* w-AlN, O-C pair (O_N–C_N), charge +1, spin 1/2, about C1 symmetry, nucleus: Al with 2 N at 1.86 to 1.87 Å, 1 C at 1.91 Å and 1 O at 1.96 Å, 1.91 Å from the atom with the most spin: r2SCAN on HSE06 geometries (remark: the isotropic part lacks core polarization) isotropic ²⁷Al HFCC -34.6 MHz, ²⁷Al anisotropic hyperfine constant b (A∥ = a + 2b) 0.55 MHz